Nb<sub>3</sub>Te<sub>2</sub> (I4/mmm, #139) was studied in r2SCAN+D4, where its magnetic moment per atom equals 0.0 μ_B/atom.
Within r2SCAN+U, Ca<sub>2</sub>MoO<sub>4</sub> (Pbca, #61) is found to have a calculated density of 4.31 g/cm^3 and an energy above the lowest-energy combination of other phases of 22 meV atom⁻¹.